According to r2SCAN meta-GGA, an extra Ba atom in organosilicate glass (SiCOH) with one methyl group to each Si (charge +2, mean over cells' lowest sites) (remark: this method missed its lab check; the glass is a bond-switching model) has a nearest-neighbor distance of Ba of 2.69 Å.